DFT results

Crystal	Space group	Case	Method	Remark	Result
hydroxylated α-cristobalite SiO<sub>2</sub>(101) (single silanols, 4.9 OH/nm²)	-	reaction O-H* + BCl3 + pyridine → O-BCl2* + pyridine·HCl (first ligand exchange), simulation box cross-sectional area: 1.63 nm2	HSE06-D3(BJ)//r2SCAN+rVV10 with a ωB97M-V cluster correction	not checked against measurements	co-adsorption energy of both molecules before reaction, negative if bound -2.36 eV; energy of reaction ΔE<sub>r</sub> (reactants and products both separated) -1.09 eV; ΔE (separated reactants → adsorbed products, before desorption) -2.62 eV; gaseous product desorption energy 1.53 eV
zinc-blende InP	F-43m	N on P's site next to interstitial H, charge 0, spin 1/2, about C3v symmetry, nucleus: In with 1 H at 2.32 Å and 3 P at 2.55 Å, with the most spin	r2SCAN on HSE06 geometries	-	net unpaired spin inside the atomic Voronoi polyhedron 0.254 electrons
gallium(III) arsenide	-	Si-Zn pair (SiAs–ZnGa), spin-1/2 defect with charge -1 in a roughly C_3v configuration	DD-PBE0 on HSE06 geometries	-	summed spin population Σρ(As) 0.42 electrons; summed spin population Σρ(Ga) 0.14 electrons; summed spin population Σρ(Si) 0.32 electrons; summed spin population Σρ(Zn) 0.12 electrons
product complex of the gas-phase reaction Hf(CH3)2Cp2 + SiCl(OSiH3)3 → Hf(CH3)2CpCl + Si(OSiH3)3(cyclo[CHCHCHCHCH])	-	singlet; second reactant: a molecular model of a chloride; surface modeled: silica	r2SCAN-D4//ωB97X-D3(BJ)	not checked against measurements	relative enthalpy ΔH at 298 K (isolated reactants taken as zero) 24.5 kJ/mol
elementary step Co(CH<sub>2</sub>CHCH<sub>2</sub>)(CO)<sub>3</sub>* → Co(CH<sub>2</sub>CHCH<sub>2</sub>)(CO)<sub>2</sub>* + CO* on CoSi(100) (Co/Si termination) precovered with 5.1 I per nm²	-	slab area 1.56 × 10⁻¹⁴ cm² per cell	rev-vdW-DF2	this method missed its lab check on clean surfaces' barriers	transition-state energy relative to the adsorbed reactant 1.71 eV; transition-state energy referenced to the vapour-phase reactant 1.33 eV
[Sn(C<sub>3</sub>H<sub>2</sub>O<sub>4</sub>)(H<sub>2</sub>O)<sub>2</sub>] = [Sn(C<sub>3</sub>H<sub>2</sub>O<sub>4</sub>)(OH)]⁻ + H<sub>2</sub>O + H⁺ in water	-	ligand, in any protonation state: malonate	LC-ωPBE-D3(BJ)/SMD//B3LYP-D4 with no outer waters and a literature proton hydration energy	the same calculation in ωB97M-V/SMD missed its lab check; the method's mean absolute error on like measurements is 4.1 log units	−log K<sub>a</sub> at 25 °C 3.1
shorted capacitor of polar (Pca21) Hf0.5Zr0.5O2 (001) on Ti-ended TiN(111) and under Nb-ended NbN(111)	-	8 cation planes thick, ordered alloy, rock-salt TiN and rock-salt NbN strained to fit the film, abrupt single-domain model, polarization counted from cubic fluorite, at the bottom electrode	TASK on r2SCAN+rVV10 geometries	the same calculation in r2SCAN+rVV10 missed its lab check; an electrode reconstructed; electrons in the film probably pin an interface's barrier; includes any change in the interface's bonding	Φ<sub>n</sub>(P away from electrode) − Φ<sub>n</sub>(P toward electrode) 0.56 eV
Si–N bond scission by aqueous HF/H<sub>3</sub>PO<sub>4</sub> in the SiN_x model cluster Si(NHSiH<sub>3</sub>)(OH)<sub>2</sub>-NHSiH<sub>3</sub>	-	3 extra explicit H2O, [preassociated etchant] = 1 M, associative mechanism	ωB97M-V/C-PCM//B3LYP-D4	this method missed its lab check; ωB97M-V's Si-N barriers are far below those from measured etch rates	Gibbs free energy barrier at 25 °C (largest rise from the reactants or any preceding minimum) 38.9 kJ/mol; log10(k<sub>Eyring</sub>/s⁻¹) per bond at 25 °C with 1 mol/L pre-associated etchant 6.0